otherwise H-passivated Si(001)-2×1 surface, reaction H2Se(g) → SeH* + H* (dissociative adsorption) at the two atoms of one dimer (bare Si and bare Si), 2.36 nm² cell
functional: HSE06-D3(BJ)//r2SCAN+rVV10 with a ωB97M-V cluster correction
remark: not checked against measurements
binding energy before reaction (negative if bound): -0.85 eV
reaction energy relative to the separated reactants: -2.96 eV